{"compound": "a free-standing (110) film of 2 cation layers cut from tetragonal (P42/nmc) HfO2", "system": "indexed on a 3.6 × 3.6 × 5.2 Å cell, bare, held to its symmetry", "method": "r²SCAN+rVV10", "remark": "this method missed its lab check; keeps its phase only while its symmetry is held", "percent change in the distance between cation planes 1 and 2 with respect to the bulk (counting inward from each surface and averaging the two) [%]": 3.4}
{"compound": "gaseous Zr(NEtMe)3", "system": "name: tris(ethylmethylamido)zirconium", "method": "ωB97M-V without VV10//ωB97X-D3(BJ)", "remark": "not checked against measurements", "static isotropic electronic polarizability α_iso [Å^3]": 29.6}
{"compound": "isolated Cu adatom on Mo(110) with 25% Sb in the top layer", "method": "transition-state theory on RPBE with r²SCAN+rVV10's prefactor", "remark": "not checked against measurements; the added element's arrangement is assumed; the prefactor is assumed, and may be tenfold off", "single-path rate of place exchange between adatom and surface atom at 25 °C [s⁻¹]": 950, "single-path rate of place exchange between adatom and surface atom at 100 °C [s⁻¹]": 77000, "single-path rate of place exchange between adatom and surface atom at 250 °C [s⁻¹]": 1.2e+07, "single-path rate of place exchange between adatom and surface atom at 400 °C [s⁻¹]": 1.9e+08}
{"compound": "YAG (Y3Al5O12)", "space_group": "Ia-3d", "system": "interstitial Cl", "method": "HSE06", "remark": "a lower state may be missing; a further charge may be stable; this method missed its lab check", "maximum stable charge state, q_max [e]": 3}
{"compound": "protolysis reaction ScCl3(g) + (CH3)3CNH2(g) → Sc((CH3)3CNH)Cl2(g) + HCl(g)", "method": "CCSD(T)//ωB97X-D3(BJ)", "remark": "the same calculation in ωB97M-V missed its lab check on transition metals' reaction enthalpies", "ΔHr(T = 298 K) [kJ mol⁻¹]": 75.3}
{"compound": "amorphous multicomponent oxide with In, Ga and Zn cations in a mole ratio of 3:1:2", "system": "O atom (bonded to 1 In, 1 Ga and 2 Zn; 3.18 Å from the defect) at interstitial H (charge -1; as H on metal; nearest metals In at 1.8 Å, Ga at 2.2 Å, Zn at 2.3 Å, In at 3.1 Å and In at 3.3 Å)", "method": "LAK on r²SCAN geometries", "remark": "such values missed their lab check; a learned potential made the glass; usually not the lowest form at this charge", "¹⁷O quadrupolar coupling constant C_Q [MHz]": 2.38}
{"compound": "gas-phase reaction Ga(OMe)3 → Ga(OMe)2 + OMe", "method": "CCSD(T)//PBE0-D3(BJ)", "remark": "not checked against measurements", "bond dissociation enthalpy at 298 K [kJ mol⁻¹]": 376.6}
{"compound": "amorphous multicomponent oxide with In, Ga and Zn cations in a mole ratio of 2:1:1", "system": "O atom (bonded to 2 In and 1 Ga; 2.82 Å from the defect) at interstitial H (charge +1; as a hydroxyl; nearest metals In at 2.4 Å, In at 2.5 Å, Ga at 2.6 Å, In at 2.8 Å and In at 3.0 Å)", "method": "HSE06 on r²SCAN geometries", "remark": "such values missed their lab check; a learned potential made the glass", "¹⁷O quadrupolar coupling constant C_Q [MHz]": 5.01}
{"compound": "hydroxylated monoclinic ZrO2(-111) with 4.5 bridging OH nm⁻²", "system": "reaction O-H* + HfI4 → O-HfI3* + HI, surface cell area 1.33 nm², p = 10 Pa", "method": "transition-state theory on optB88-vdW//r²SCAN+rVV10", "remark": "r2SCAN+rVV10 missed its lab check on sticking probabilities; a lower path may exist; other bonds change too", "decadic logarithm of the reverse reaction rate constant, k in s⁻¹, at 250 °C": 10.8, "lg of the reactive collision probability at the surface at 250 °C": 0.0}
{"compound": "a-SiO2 (4.1 OH/nm²)", "system": "reaction Ru(acac)2(CO)2 → Ru(acac)2(CO)* + CO (Ru(acac)2(CO)2 = bis(acetylacetonato)dicarbonylruthenium) at a full inhibitor layer of acetic acid (bound by AcOH + OH* → C2H3O2* + H2O; 3.4 per nm²), in-plane cell area 1.45 nm²", "method": "HSE06-D3(BJ)//r²SCAN+rVV10", "remark": "not checked against measurements; one patch of a glass that a learned potential made; the separated products may be too high; the slab has a lower form", "reaction energy from the separated reactants to the separated products [eV]": 1.30}
{"compound": "reaction of [Sn(OH)4(H2O)2] with C5H8O2 in water to give [Sn(C5H7O2)(OH)3(H2O)] and 2 H2O", "system": "ligand, in any protonation state: acetylacetonate", "method": "ωB97M-V/C-PCM//B3LYP-D4 with no outer waters", "remark": "not checked against measurements, and ωB97M-V/SMD's mean absolute error on binding constants is 8.1 log units", "log_10 K (25 °C)": 5.7}
{"compound": "TaI5 adsorbed on Al-terminated Al3Ta(110)", "method": "detailed balance with unit sticking on RPBE//rev-vdW-DF2", "remark": "the same calculation in rev-vdW-DF2 missed its lab check on binding energies; some starts fell apart, so it may be short-lived", "log10 of the desorption rate constant in s⁻¹ at 200 °C": 6.9, "log10 of the desorption rate constant in s⁻¹ at 300 °C": 8.7, "log10 of the desorption rate constant in s⁻¹ at 400 °C": 10.0}
{"compound": "appearance of I⁺ from gaseous PI3 under electron impact (co-products: PI2 + 2 e⁻)", "method": "PBE0-D3(BJ)//ωB97X-D3(BJ)", "remark": "not checked against measurements", "reaction threshold energy from thermochemistry at 0 K [eV]": 12.25}
{"compound": "reaction ZrI4* + Si* → ZrI3* + SiI* on Si-terminated ZrSi2(021) (axes c < a < b)", "method": "harmonic transition-state theory on rev-vdW-DF2", "remark": "this method missed its lab check on barriers", "log10 of the forward rate constant in s⁻¹ at 200 °C, per site at unit coverages": 8.3, "log10 of the forward rate constant in s⁻¹ at 300 °C, per site at unit coverages": 9.0, "log10 of the forward rate constant in s⁻¹ at 400 °C, per site at unit coverages": 9.4, "log10 of the reverse reaction rate per site in s⁻¹ at unit coverages and 300 °C": 5.7}
{"compound": "amorphous Al2O3 surface at a coverage of 7.2 F atoms per nm²", "system": "surface Al atom (bonded to 3 O and F, and to Cl of the adsorbate; 3.0 Å below the adsorbate-free surface's top heavy atom) beside reacted HfCl4 (split into Cl3Hf (on F and O) and Cl (on Al)), adsorption density 0.90 nm⁻²", "method": "r²SCAN+rVV10", "remark": "one small patch, and a learned potential made the glass; the surface is metastable, as it has a lower form; other products may be lower", "Al-O bond length (min) [angstrom]": 1.76, "largest bond length d(Al–O) [angstrom]": 1.83, "length of the Al–F bond [angstrom]": 1.94, "Al–Cl bond length to the adsorbate [angstrom]": 2.25}
{"compound": "amorphous InGaZnO4 (cooled at 3 K/ps)", "system": "O atom (bonded to 2 In, 1 Ga and 1 Zn; 3.74 Å from the defect) at an O vacancy (charge +2; the missing O was bonded to 2 In, 1 Ga and 1 Zn; nearest metals In at 2.3 Å, Zn at 2.4 Å, In at 2.4 Å, Ga at 2.7 Å and Zn at 3.2 Å)", "method": "r2SCAN", "remark": "not checked against measurements; a learned potential made the glass; without the cell's charged background, about 0.2 eV higher per unit of positive charge; with the core hole its sign may differ", "initial-state chemical shift of the O 1s binding energy from its mean in the defect-free film [eV]": 0.23, "initial-state ΔBE(O 1s) vs. the same atom without the defect [eV]": 0.03}
{"compound": "gaseous HfF(NMe2)3", "system": "name: tris(dimethylamido)fluorohafnium", "method": "binary-encounter-Bethe (BEB) theory on Hartree-Fock orbitals with an ωB97M-V threshold", "remark": "not checked against measurements; Hartree-Fock's electronic state may differ from DFT's", "total ionization cross section at an incident electron energy of 10 eV [Å²]": 0.495, "total ionization cross section at an incident electron energy of 12 eV [Å²]": 1.40, "total ionization cross section at an incident electron energy of 15 eV [Å²]": 3.33, "total ionization cross section at an incident electron energy of 20 eV [Å²]": 8.73, "total ionization cross section at an incident electron energy of 30 eV [Å²]": 17.5, "total ionization cross section at an incident electron energy of 50 eV [Å²]": 25.2}
{"compound": "gaseous SnCl2(NH3)⁻", "system": "doublet, in loosely held pieces, anion of: amminedichlorotin", "method": "ωB97X-D3(BJ)", "ZPVE [eV]": 1.032, "lowest harmonic vibrational frequency [cm^-1]": 35, "largest harmonic wavenumber [cm^-1]": 3589}
{"compound": "amorphous In-Zn-O with In:Zn = 1:5", "system": "O atom (bonded to 1 In and 2 Zn at 1.93 to 2.08 Å), defect-free, melt-quenched sample 1", "method": "r²SCAN with semicore states", "remark": "such values missed their lab check; a learned potential made the glass; the sign means little, as η is near 1", "¹⁷O quadrupolar coupling constant C_Q [MHz]": -4.73}
{"compound": "bare Ru(0001) surface relative to amorphous SiO2 with 4.1 OH nm⁻²", "system": "initial uptake of bis(cyclopentadienyl)ruthenium after the inhibitor (dimethylamino)trimethylsilane (100 Pa; a layer with a one-molecule gap in each cell wherever it stays), at 10 Pa precursor", "method": "transition-state theory on rev-vdW-DF2//r²SCAN+rVV10 (no better than guessing on published processes)", "remark": "this method missed its lab check on sticking probabilities; first steps on ideal surfaces, not a film's selectivity; one patch of a glass that a learned potential made; the slab has a lower form; this approach missed its lab check on selectivity; uptake on Ru(0001) may be too high; uptake on SiO2 may be too high", "log10 of the uptake rate ratio of Ru(0001) to SiO2 at 150 °C": 25.0, "log10 of the uptake rate ratio of Ru(0001) to SiO2 at 250 °C": 21.0}
{"compound": "dissociative ionization of gas-phase WFCl2 by electron impact to give WFCl⁺ + Cl + 2e⁻", "method": "PBE0-D3(BJ)//ωB97X-D3(BJ)", "remark": "not checked against measurements", "reaction threshold energy from thermochemistry at 0 K [eV]": 12.53}
{"compound": "electron-impact ion-pair formation from gas-phase GeCl3(OH) yielding GeCl3⁺ and OH⁻", "method": "r²SCAN-D4//ωB97X-D3(BJ)", "remark": "not checked against measurements", "reaction threshold energy from thermochemistry at 0 K [eV]": 10.94}
{"compound": "beta-gallia", "system": "nearest-neighbor O_{i}–O_{i} pair, +1 charge state, S = 1/2, symmetry close to C1", "method": "DD-PBE0 on HSE06 geometries", "remark": "this charge is never the stable one", "net unpaired spin on all gallium atoms combined [electrons]": -0.01, "net unpaired spin on all oxygen atoms combined [electrons]": 1.01}
{"compound": "atomic Al adsorbed on Al/Co-terminated CoAl(110)", "method": "rev-vdW-DF2", "net charge of the adsorbed species by Bader analysis [e]": 0.82, "work function shift on adsorption at 1 adsorbate per 0.91 nm² [eV]": -0.38, "highest unscaled harmonic adsorbate frequency ω_max [cm^-1]": 289}